Computed values

With r2SCAN meta-GGA, we obtain for Ti5Rh4Ga in P4/mmm, #123 a magnetisation of 0.091 T and a spin polarisation at Fermi level of 10 %.
With r2SCAN meta-GGA, we obtain for Y2C in P63/mmc, #194 a magnetisation of 0.056 T and a spin polarisation at Fermi level of 9 %.
With r2SCAN meta-GGA, we obtain for Mn2CoNi2PtAl2 in P-4m2, #115 a magnetisation of 1.18 T and a spin polarisation at Fermi level of 23 %.
Calculations on CoRh3Pt12 in P4/mmm, #123 with r2SCAN meta-GGA yield a magnetisation of 0.43 T and a spin polarisation at Fermi level of -9 %.
With r2SCAN meta-GGA, we obtain for VCoNiIr in Pmmm a magnetisation of 0.21 T and a spin polarisation at Fermi level of -64 %.
Calculations on CeGdH2Br4 in P-6m2, #187 with r2SCAN+rVV10 yield a magnetisation of 0.37 T.
With r2SCAN meta-GGA, we obtain for EuVO2(SeO3)2 in P-1 a magnetisation of 0.43 T.
Calculations on Fe3IrP8 in P2/m, #10 with r2SCAN meta-GGA yield a magnetisation of 0.068 T and a spin polarisation at Fermi level of 52 %.
With r2SCAN meta-GGA, we obtain for Sc3MgIn4 in I4/mmm, #139 a magnetisation of 0.064 T and a spin polarisation at Fermi level of 10 %.
Calculations on Fe3V2W(PO4)6 in R3, #146 with r2SCAN+U yield a magnetisation of 0.11 T.
With r2SCAN+U, we obtain for LiCaCu2Cl6 in P-1, #2 a magnetisation of 0.051 T.
With r2SCAN+U, we obtain for CaCu3Fe2Sb2O12 in Pn-3, #201 a magnetisation of 0.39 T.
Calculations on Sc4Sb3 in C2/m, #12 with r2SCAN meta-GGA yield a magnetisation of 0.098 T and a spin polarisation at Fermi level of 19 %.
Calculations on ordered Hf0.5Zr0.5Cu in P4/mmm, #123 with r2SCAN meta-GGA yield a magnetisation of 0.25 T and a spin polarisation at Fermi level of 27 %.
With r2SCAN+U, we obtain for CuCoCrO4 in P4122, #91 a magnetisation of 0.34 T.
Calculations on MgTaNi14 in P4/mmm, #123 with r2SCAN meta-GGA yield a magnetisation of 0.47 T and a spin polarisation at Fermi level of -78 %.
With r2SCAN meta-GGA, we obtain for Y3ZnN in Cmcm, #63 a magnetisation of 0.10 T and a spin polarisation at Fermi level of -22 %.
Calculations on FrCuPuS3 in Cmcm, #63 with r2SCAN+rVV10 yield a magnetisation of 0.29 T.
Calculations on Cs3Li2CeBr8 in P-3m1, #164 with r2SCAN+U yield a magnetisation of 0.021 T.
Calculations on Sc4MnRh5 in P4/mmm, #123 with r2SCAN meta-GGA yield a magnetisation of 0.34 T and a spin polarisation at Fermi level of 12 %.
With r2SCAN meta-GGA, we obtain for MnNi2 in Cmcm, #63 a magnetisation of 1.67 T and a spin polarisation at Fermi level of -40 %.
With r2SCAN meta-GGA, we obtain for BaVSeS2 in Amm2, #38 a magnetisation of 0.10 T and a spin polarisation at Fermi level of 88 %.
Calculations on AmGe2VO7 in C2, #5 with r2SCAN+U yield a magnetisation of 0.66 T.
With r2SCAN meta-GGA, we obtain for CsSrNp2O7 in P4/mmm a magnetisation of 0.058 T.
Calculations on ZrV6Sn6 in P6/mmm, #191 with r2SCAN meta-GGA yield a magnetisation of 0.039 T and a spin polarisation at Fermi level of 10 %.
Calculations on HgV2(P2O7)2 in P-1, #2 with r2SCAN+U yield a magnetisation of 0.18 T.
Calculations on Fe2Ni9Ir in P4/mmm, #123 with r2SCAN meta-GGA yield a magnetisation of 1.23 T and a spin polarisation at Fermi level of -62 %.
With r2SCAN+rVV10, we obtain for C16H20CuN14 in P-1, #2 a magnetisation of 0.026 T.
With r2SCAN meta-GGA, we obtain for Rb3Li2PuF9 in P-3m1, #164 a magnetisation of 0.19 T.
Calculations on Pb4GdSb3O13 in R3m, #160 with r2SCAN meta-GGA yield a magnetisation of 0.26 T.
Calculations on Zr3MoCo8 in R3m, #160 with r2SCAN meta-GGA yield a magnetisation of 0.82 T and a spin polarisation at Fermi level of -7 %.
Calculations on KZn3(CO3)4 in R32 with r2SCAN meta-GGA yield a magnetisation of 0.054 T and a spin polarisation at Fermi level of -98 %.